DFT results

When zinc substituting for aluminum in normal spinel magnesium aluminate is calculated with r²SCAN, the nearest-neighbor Zn-O distance (charge state 0) is 1.96 Å and the off-center displacement of Zn (charge state 0) is 0.00 Å.